Calculated properties

tetragonal hafnium cobalt phosphide (Hf₄CoP) in P4/nbm was studied in r²SCAN, where its crystal density equals 12.44 g/cm^3, its ΔE vs. competing phases equals 73 meV/atom, its cohesive energy of the solid equals 6.23 eV per atom and its electronic density of states at the Fermi level N(EF) equals 0.86 per eV per atom.
monoclinic ordered Rb₀.₅Li₁.₅O in C2/m was studied in r²SCAN, where its crystal density equals 3.21 g/cm^3, its ΔE vs. competing phases equals 49 meV/atom and its cohesive energy of the solid equals 3.56 eV per atom.
Within r²SCAN, tetragonal cesium chromium oxide (CsCrO₂) in I4̄ is found to have a crystal density of 4.97 g/cm^3, a ΔE vs. competing phases of 140 meV/atom and a cohesive energy of the solid of 4.35 eV per atom.
Within r²SCAN, B2 RhMn is found to have a crystal density of 9.38 g/cm^3, a cohesive energy of the solid of 4.75 eV per atom and an electronic density of states at the Fermi level N(EF) of 0.812 per eV per atom.
In the lab, TeBr2 (phase not stated) shows a density of 5.24 g/cm³. TeBr2 in P21/c was studied in rev-vdW-DF2, where its crystal density equals 4.87 g/cm^3 and its ΔE vs. competing phases equals 78 meV/atom.
orthorhombic magnesium titanium niobium nitride (Mg₂Ti₂NbN₅) in Pnma was studied in r²SCAN, where its crystal density equals 5.17 g/cm^3, its ΔE vs. competing phases equals -12 meV/atom and its cohesive energy of the solid equals 5.89 eV per atom.
Within r2SCAN+rVV10, rhombohedral sodium lithium zinc phosphide (NaLi₂Zn₃P₃) in R3m (spin-unpolarized) is found to have a crystal density of 3.86 g/cm^3 and a cohesive energy of the solid of 2.73 eV per atom.
Within r²SCAN, hexagonal manganese nickel arsenide (MnNiAs) in P6₃mc is found to have a crystal density of 7.37 g/cm^3, a ΔE vs. competing phases of 61 meV/atom, a cohesive energy of the solid of 3.94 eV per atom and an electronic density of states at the Fermi level N(EF) of 0.35 per eV per atom.
tetragonal osmium rhenium oxide (OsReO₆) in P4/mmm was studied in r²SCAN, where its crystal density equals 7.51 g/cm^3, its ΔE vs. competing phases equals -22 meV/atom, its cohesive energy of the solid equals 5.52 eV per atom and its electronic density of states at the Fermi level N(EF) equals 0.20 per eV per atom.
Within GGA-PBE, trigonal intermetallic Hf₂Ir₂Sn in P3̄m1 is found to have a crystal density of 14.05 g/cm^3, a cohesive energy of the solid of 6.87 eV per atom and an electronic density of states at the Fermi level N(EF) of 0.22 per eV per atom.
Within r²SCAN, monoclinic gadolinium nickel tin oxide (Gd₂NiSnO₆) in P2₁/c is found to have a crystal density of 8.05 g/cm^3, a ΔE vs. competing phases of 34 meV/atom and a cohesive energy of the solid of 5.97 eV per atom.
Ca2ReC2 in Pnma was studied in r²SCAN, where its crystal density equals 5.34 g/cm^3, its cohesive energy of the solid equals 5.52 eV per atom and its electronic density of states at the Fermi level N(EF) equals 0.22 per eV per atom.